[MACE-MPA-0 (machine-learned potential)] Gd6TaO12 (R-3): compression modulus = 146 GPa
[PBEsol] KTiTe2 (R3m), on the lattice of KZrTe2: compression modulus = 27 GPa
[PET-MAD-S 1.6 (machine-learned potential)] Cd3Hg2ZnTe6 (Cm): compression modulus = 40 GPa
[SevenNet-0 (machine-learned potential)] Sc3AsSeS (Imm2): compression modulus = 80 GPa
[PBEsol] In3GaAs3Sb (Amm2): compression modulus = 54 GPa
[PET-OMat-S (machine-learned potential)] Ag8Ga (I4/mmm), on the lattice of Ag8Pb: compression modulus = 54 GPa
[MACE-MPA-0 (machine-learned potential)] Ba5YO6 (C2/m): compression modulus = 58 GPa
[PET-OMAD-S (machine-learned potential)] W2GeSi3 (Cm): compression modulus = 208 GPa